- Pt₃Zn₂ (0001) surface [R3̄m], 10.6 Å thick film: BEEF-vdW work function 5.3 eV